Computed values

evGW0@r2SCAN predicts that a neutral O-site vacancy (VO) (1-fold site) in TlAlMo2O8 (P-3m1, no. 164) (cell size N_atoms = 36) (remark: doubtful) has a calculated maximum gap around the Fermi energy of 4.189 eV.
r2SCAN predicts that La3ScZn4 (P4/mmm, no. 123) has an enthalpy of formation of -0.32 eV per atom.
PBEsol+DMFT gives Ti9Ge2Te16 (C2/m, no. 12) (intermediate pair) a largest paramagnetic-state d-shell local moment at long times of 0.116 μB and a largest equal-time local magnetic moment of any d shell of 1.563 μB.
PBEsol predicts that a neutral Sb-site vacancy (VSb) in Ti6CSb2 (P-62m, no. 189) (27-atom cell, chemical potentials of the pure elements) has a formation energy E_f of 3.45 eV.
PBEsol gives a neutral As-on-Ga antisite defect (AsGa) (site 3 of 3) in Ga3Al4P2As5 (R3m, no. 160) (56-atom cell, chemical potentials of the pure elements) a formation energy E_f of 2.04 eV.
PBEsol gives Au3In3BiSb2 (P3m1) a minimum optical phonon frequency ω_min at the Γ point (imaginary modes negative) of 25.49 cm⁻¹.
PBEsol predicts that a neutral Sn-on-Ge antisite defect (SnGe) (next to 1 Si and 3 Sn) in ordered Sn0.2Ge0.6Si0.2 (P1, no. 1) (cell size N_atoms = 30) has an average outward displacement of the defect's nearest neighbors of 0.136 angstrom and a displacement d_max of the most displaced host atom of 0.138 angstrom.
HSE06 gives a Ga-for-Sn substitution (GaSn) (site 2 of 3) in Ca2AgZn3Sn4 (C222, no. 21) (site fraction 1/12) a mean density of states in a window of roughly ±0.4 eV centred on EF of 0.222 states/eV per atom.
r2SCAN+rVV10 gives a Se-for-Cl substitution (SeCl) (4-fold site) in ordered Rb0.5Li0.5Cl (Cmcm, no. 63) (site fraction 1/24) a ΔE_sub of 3.35 eV.
r2SCAN+SOC gives the (101) surface of CaTaGe (P4/nmm) (10.8 Å film) (remark: doubtful: it includes the strain energy of another functional's geometry) a surface energy per unit area of 1.74 J m⁻².
r2SCAN predicts that a neutral Zn-site vacancy (VZn) (site 3 of 3) in MgCd2Zn3Te6 (Pmm2, no. 25) (cell size N_atoms = 24) has an average outward displacement of the defect's nearest neighbors of -0.088 angstrom and a displacement d_max of the most displaced host atom of 0.129 angstrom.
PBEsol gives a neutral Ga-on-Fe antisite defect (GaFe) in YFe2Ga2C (P4/mmm, no. 123) (cell size N_atoms = 24) a mean density of states in a window of roughly ±0.4 eV centred on EF of 0.611 states/eV per atom.
PET-OMAD-S (machine-learned potential) gives MgLa3Pt2AuIn2 (Amm2, no. 38) a volume per atom of 23.6 Å³ per atom.
SCAN+rVV10 predicts that an isolated sheet of InGa3TeSe3 (Cm, no. 8) (1L nanosheet) (remark: doubtful) has an electron affinity of 4.17 eV.
OFR2 predicts that a neutral Si-site vacancy (VSi) in Mg2IrSi2 (P4/mbm, no. 127) (cell size N_atoms = 40) has a mean density of states in a window of roughly ±0.4 eV centred on EF of 0.244 states/eV per atom.
PBEsol gives Ba2Ca3Ag2(110) (C2/m, no. 12) (t_film = 8.4 Å) a WF of 2.62 eV.